DFT results

[optB88-vdW//r2SCAN+rVV10] amorphous Al2O3 with 7.2 OH per nm², full inhibitor layer of HCOOH (bound by HCOOH + OH* → CHO2* + H2O), 1.11 nm² cell, 4.5 molecules per nm² (remark: r2SCAN+rVV10 missed its lab check on layers' densities and losses; one patch of a glass that a learned potential made; sensitive to the site; the slab has a lower form): average ΔE of reaction per molecule = -0.38 eV, reaction energy for re-adsorption of the most weakly bound molecule = -0.02 eV
[ωB97M-V//r2SCAN+rVV10] amorphous HfO₂ with 6.7 OH per 100 Å² of surface, full inhibitor layer of (tert-butyl)(dimethylamino)dimethylsilane (bound by SiMe2(tBu)(NMe2) + H* → SiC6H15* + C2H7N), in-plane cell area 1.19 nm², areal density of 1.7 molecules/nm² (remark: r2SCAN+rVV10 missed its lab check on layers' densities and losses; one patch of a glass that a learned potential made; this layer may not form): average ΔE of reaction per molecule = -1.23 eV, reaction energy for re-adsorption of the most weakly bound molecule = -1.36 eV
[r2SCAN+rVV10] bare Mo(110) surface, full inhibitor layer of 1-hexyne (bound by BuCCH → C6H9* + ½ H2), in-plane cell area 1.54 nm², areal density of 5.9 molecules/nm² (remark: this method missed its lab check on layers' densities and losses): average ΔE of reaction per molecule = -3.32 eV, reaction energy for re-adsorption of the most weakly bound molecule = -2.22 eV
[rev-vdW-DF2//r2SCAN+rVV10] NH₂/NH-terminated amorphous Si₃N₄ (4.3 NH₂/nm², 4.3 NH/nm²), full inhibitor layer of benzotriazole (bound by benzotriazole + NH2* → C6H4N3* + NH3), in-plane cell area 1.16 nm², areal density of 3.4 molecules/nm² (remark: r2SCAN+rVV10 missed its lab check on layers' densities and losses; one patch of a glass that a learned potential made; the slab has a lower form): average ΔE of reaction per molecule = -0.28 eV, reaction energy for re-adsorption of the most weakly bound molecule = -0.01 eV